r²SCAN on r²SCAN+rVV10 geometries gives a surface Ti atom (bonded to 4 O, and to O of the adsorbate; 1.5 Å below the adsorbate-free surface's top heavy atom) beside reacted butanal (turned into C4H9O2 (with OH from the slab, on Ti)) on hydroxylated (001) surface of anatase TiO2 with 4.7 terminal OH groups per nm² (θ = 0.78 nm⁻²) (remark: the real surface's full reconstruction is left out; other products may be lower) a net Bader charge of the titanium atom in the ground state of 2.28 e and an atoms-in-molecules (AIM) charge on Ti with the core vacancy present and its charge counted of 2.07 e.